DFT-r2SCAN run on Li4Ta3NbO12 (R3), (10-11) surface finished: γ_surf = 1.28 J/m²